{"compound": "lead cadmium tin selenide PbCdSn2Se4", "space_group": "#3", "method": "LDA", "remark": "doubtful: it includes the strain energy of another functional's geometry", "energy relative to the ordered I4/mmm structure [meV per atom]": 2.749}
{"compound": "intermetallic NbW2Al", "space_group": "#123", "system": "ordered P4/mmm structure with 33% unlike-atom pairs", "method": "PET-OMat-S (machine-learned potential)", "energy relative to the ordered I4/mmm structure [meV per atom]": -88.89}
{"compound": "intermetallic Pt2Ag", "space_group": "#65", "method": "EAM (force field)", "energy relative to the ordered I4/mmm structure [meV per atom]": 58.88}
{"compound": "lithium uranium oxide Li3UO4", "space_group": "#65", "method": "r²SCAN", "remark": "doubtful: it includes the strain energy of another functional's geometry", "energy relative to the ordered I4/mmm structure [meV per atom]": 70.78}